crystal & case & theory & remark & result \\
\hline
cubic diamond (C) & point defect Ag$_{C}$, charge -1, spin 1, about C3v symmetry, nucleus: C with 3 C at 1.47 to 1.50 Å and 1 Ag at 1.90 Å, 1.9 Å from the atom with the most spin, mean of 3 alike & HSE & - & principal ¹³C hyperfine value (smallest in size) 6.32 MHz; principal ¹³C hyperfine value (middle in size) 7.65 MHz; principal ¹³C hyperfine value (largest in size) 73.0 MHz; core-polarization part of the isotropic ¹³C hyperfine coupling -27.1 MHz \\
pristine Mo(110) & band of the Si-H stretch of SiH bonded to three Mo (one mode per cell) at the reacting site after the step SiH3(NiPr2) → SiH3* + NiPr2*, slab model with a cell area of 1.1 nm² & rev-vdW-DF2 & such values missed their lab check in r2SCAN+rVV10; the product may have lower forms & harmonic wavenumber 2093 cm-1 \\
amorphous Y2O3 & reaction Y-O + NH3 → Y-NH2 + H-O of one molecule with one Y-O bond, at one 2.44 Å bond picked as typical, with the attacked Y bonded to 6 O, and the leaving O to 4 Y at angles of 100°, 106° and 142° to the bond & r2SCAN+rVV10 & a learned potential made the glass; other bonds change too; the attacked bond doesn't fully break; counted from a lower form of the glass & zero-point correction to the transition-state energy (relative to the free gas and the empty glass) -0.02 eV; zero-point correction to the reaction energy (from the free gas and the empty glass) 0.08 eV \\
reaction SiH$_{3}$N(C(CH$_{3}$)(NCH$_{3}$))(CH$_{3}$)* → Me-amd* + SiH$_{3}$* on Ni/Si-terminated NiSi(010) (axes b < a < c) & Me-amd: N,N'-dimethylacetamidinate & harmonic transition-state theory on r2SCAN+rVV10//rev-vdW-DF2 & the same calculation in rev-vdW-DF2 missed its lab check on barriers; a pose with a barely broken bond is lower; it probably has a faster way to split & log10 of the backward rate constant in s⁻¹ (300 °C, per site at unit coverages) 0.2 \\